compound & space group & case & theory & remark & result \\
\hline
Ta4MoReN4 & P4/mmm & (001) surface & r2SCAN & - & surface energy per unit area 1.50 J/m^2 \\
trigonal Be4GeTe5 & P3m1, #156 & - & r2SCAN+rVV10 & - & ΔH_f -0.33 eV per atom \\
KBaSr2Bi4O12 & P1 & - & r2SCAN & - & smallest principal plasma frequency ħω_p 2.01 eV; intermediate principal plasma energy normalized to the largest 0.94; flat-surface absorptance averaged over the solar spectrum 72 %; daylight transmittance at a film thickness of 10 nm 84 %; −ε′/ε″ (633 nm) 0.00; power reflection coefficient at 633 nm 8 % \\
cubic TiTc2Si & Fm-3m, #225 & (211) facet & r2SCAN & - & electron work function 4.25 eV \\
monoclinic Pb2BiIn3S8 & C2/m, #12 & - & r2SCAN & without LO-TO splitting & top zone-centre optical mode 286 cm⁻¹ \\
B2O3 & Pbcn & temperature: 300, bands: hse06, carriers: electrons, doping: 19 & perturbation theory (r2SCAN) & - & AMSET input high-frequency relative permittivity 2.9 \\
Sr2AlRhO6 & Cm & - & r2SCAN & - & atomic volume 11.8 Å^3/atom \\
BiGaO3 & R3c & temperature: 300 & r2SCAN & - & largest eigenvalue of κ_lat (r2SCAN, phonon BTE, T = 300 K) 4.62 W m⁻¹ K⁻¹; κ_L (avg., isotopically pure, 300 K, r2SCAN-BTE) 4.23 W m⁻¹ K⁻¹; proportion of heat-carrying phonon scattering due to four-phonon interactions in an r2SCAN BTE calculation at 300 K 12.1 %; phonon MFP at 50% of cumulative κ_L at 300 K from the Boltzmann transport equation with r2SCAN 48.3 nm; r2SCAN-BTE κ_l ∥ a at 300 K 4.03 W m⁻¹ K⁻¹; lattice thermal conductivity along the b axis at 300 K (BTE, r2SCAN) 4.03 W m⁻¹ K⁻¹ \\
Co2AlGe2 & P-3m1 & - & r2SCAN+rVV10 & - & bulk modulus K 172 GPa \\
orthorhombic Mg4NiGe & Cmce, #64 & - & r2SCAN & - & magnetization M 0.00 μB per atom \\
Ag2Ga2TeS3 & C2 & - & r2SCAN & - & r2SCAN BTE lattice thermal conductivity along c at 300 K 0.72 W m⁻¹ K⁻¹ \\
Mg4HfS6 & C2/m & - & r2SCAN & - & mass density 3.69 g/cm3; ΔE vs. competing phases 32 meV atom⁻¹; cohesive energy (E_coh) 4.49 eV per atom \\